Simulation summary

Within DFT (PBEsol), S$_\text{O}$ (site 1 of 2) in monoclinic Ca$_{5}$VO$_{6}$ in C2/m (1 in 24) (remark: not the ground state) is found to have a ΔE$_{sub}$ of 3.27 eV.
Sb$_\text{S}$ in orthorhombic manganese(II) sulfide in Cmc2$_{1}$ (1 in 16) was studied in DFT-LDA (remark: doubtful: it includes the strain energy of another functional's geometry), where its ΔE$_{sub}$ equals 2.70 eV.
Within PET-OMat-S (machine-learned potential), Sn substituting for S in 1T-VS2 in P-3m1 (1 in 18) (remark: doubtful: it includes the strain energy of another functional's geometry) is found to have a ΔE$_{sub}$ of 1.26 eV.
Within r2SCAN+rVV10, F$_\text{O}$ (site 2 of 8) in monoclinic ordered Hf$_{0.75}$Zr$_{0.25}$O$_{2}$ in Pm (1 in 16) is found to have a ΔE$_{sub}$ of 1.27 eV.
Fe$_\text{Co}$ in cubic CoHfF$_{6}$ in Fm$\bar{3}$m (1 in 4) was studied in r2SCAN+rVV10 (remark: doubtful: the run may have ended in a false, metastable or unconverged electronic or spin state), where its ΔE$_{sub}$ equals -1.01 eV.
Within HSE06 hybrid DFT, Pt substituting for Zn (6-fold site) in Zn2TiO4 in P4322 (1 in 8) is found to have a ΔE$_{sub}$ of 3.86 eV.
Cr$_\text{Si}$ in wurtzite-derived beryllium silicon nitride (1 in 8) was studied in SevenNet-0 (machine-learned potential), where its ΔE$_{sub}$ equals 3.00 eV.
Within WC, Mg$_\text{In}$ in orthorhombic ZrZnInAl in Pmmm (1 in 8) (remark: doubtful: it includes the strain energy of another functional's geometry) is found to have a ΔE$_{sub}$ of 0.01 eV.